DFT results

CH3C(CH2)NH2 on the (111) surface of copper | r2SCAN+rVV10//rev-vdW-DF2 (remark: the same calculation in rev-vdW-DF2 missed its lab check on binding energies) | Gibbs free energy change on adsorption (harmonic) at 200 °C and 10 Pa 0.16 eV | Gibbs free energy change on adsorption (harmonic) at 300 °C and 10 Pa 0.40 eV | Gibbs free energy change on adsorption (harmonic) at 400 °C and 10 Pa 0.65 eV
HCHO adsorbed on Ni-terminated δ-Ni2Si(100) (axes b < a < c) | rev-vdW-DF2 (remark: this method missed its lab check on binding energies) | Gibbs free energy change on adsorption (harmonic) at 200 °C and 10 Pa 0.19 eV | Gibbs free energy change on adsorption (harmonic) at 300 °C and 10 Pa 0.44 eV | Gibbs free energy change on adsorption (harmonic) at 400 °C and 10 Pa 0.69 eV